According to r²SCAN + SOC, AgNb13O33 (space group C2) has a VB spin splitting of 0.00 meV and a spin splitting of the conduction band of 0.00 meV.
At the r²SCAN + SOC level, trigonal Ra$_{3}$MgTa$_{2}$O$_{9}$ (space group P$\bar{3}$m1) shows a VB spin splitting of 0.00 meV, a spin-splitting parameter α of the valence band of 0.00 eV Å, a CB split-off energy of 0.30 eV, a spin splitting of the conduction band of 0.00 meV and a CB spin-splitting coefficient α of 0.00 eV Å.
According to r²SCAN + SOC, CaPdTeO6 (space group P-31c) has a VB spin splitting of 0.00 meV, a spin-splitting parameter α of the valence band of 0.00 eV Å, a spin splitting of the conduction band of 0.00 meV and a CB spin-splitting coefficient α of 0.00 eV Å.
At the r²SCAN + SOC level, Cs2ScF5 (space group P4/mmm) shows a VB spin splitting of 0.00 meV, a spin-splitting parameter α of the valence band of 0.00 eV Å, a spin splitting of the conduction band of 0.00 meV and a CB spin-splitting coefficient α of 0.00 eV Å.
According to r²SCAN + SOC, BaS3 (space group P21212) has a VB spin splitting of 5 meV, a spin-splitting parameter α of the valence band of 0.15 eV Å and a spin splitting of the conduction band of 0.00 meV.
According to r²SCAN + SOC, hcp xenon has a VB spin splitting of 0.00 meV, a spin-splitting parameter α of the valence band of 0.00 eV Å, a spin splitting of the conduction band of 0.00 meV and a CB spin-splitting coefficient α of 0.00 eV Å.
According to r²SCAN + SOC, monoclinic SnGe$_{2}$F$_{6}$ (space group C2/c) has a VB spin splitting of 0.00 meV, a spin-splitting parameter α of the valence band of 0.00 eV Å, a spin splitting of the conduction band of 0.00 meV and a CB spin-splitting coefficient α of 0.00 eV Å.
According to r²SCAN + SOC, Li2TlScCl6 (space group R-3) has a VB spin splitting of 0.00 meV, a spin-splitting parameter α of the valence band of 0.00 eV Å, a CB split-off energy of 0.16 eV, a spin splitting of the conduction band of 0.00 meV and a CB spin-splitting coefficient α of 0.00 eV Å.
According to r²SCAN + SOC, orthorhombic KYZnSe$_{3}$ (space group Cmcm) has a VB spin splitting of 0.00 meV, a spin-splitting parameter α of the valence band of 0.00 eV Å, a spin splitting of the conduction band of 0.00 meV and a CB spin-splitting coefficient α of 0.00 eV Å.
According to r²SCAN + SOC, monoclinic BaTeS$_{2}$O$_{8}$ (space group C2/m) has a VB spin splitting of 0.00 meV, a spin-splitting parameter α of the valence band of 0.00 eV Å, a spin splitting of the conduction band of 0.00 meV and a CB spin-splitting coefficient α of 0.00 eV Å.
At the r²SCAN + SOC level, orthorhombic Na$_{7}$NbP$_{4}$ (space group Pmn2$_{1}$) shows a VB spin splitting of 0.00 meV and a spin splitting of the conduction band of 0.00 meV.
According to r²SCAN + SOC, monoclinic C$_{4}$H$_{8}$F$_{2}$O$_{6}$Pb$_{2}$S$_{2}$ (space group C2/c) has a VB spin splitting of 0.00 meV, a spin-splitting parameter α of the valence band of 0.00 eV Å, a spin splitting of the conduction band of 0.00 meV and a CB spin-splitting coefficient α of 0.00 eV Å.
At the r²SCAN + SOC level, triclinic K$_{2}$Li$_{2}$SiO$_{4}$ (space group P$\bar{1}$) shows a VB spin splitting of 0.00 meV, a spin-splitting parameter α of the valence band of 0.00 eV Å, a spin splitting of the conduction band of 0.00 meV and a CB spin-splitting coefficient α of 0.00 eV Å.
According to r²SCAN + SOC, triclinic ordered Ba$_{0.75}$Sr$_{0.25}$Si$_{2}$O$_{2}$N$_{2}$ (space group P1) has a VB spin splitting of 0.00 meV and a spin splitting of the conduction band of 0.00 meV.
According to r²SCAN + SOC, CsTlSnCl4 (space group I4mm) has a VB spin splitting of 4 meV, a spin splitting of the conduction band of 26 meV and a CB spin-splitting coefficient α of 0.79 eV Å.
At the r²SCAN + SOC level, monoclinic Rb$_{4}$KReO$_{6}$ (space group C2/m) shows a VB spin splitting of 0.00 meV, a spin-splitting parameter α of the valence band of 0.00 eV Å, a spin splitting of the conduction band of 0.00 meV and a CB spin-splitting coefficient α of 0.00 eV Å.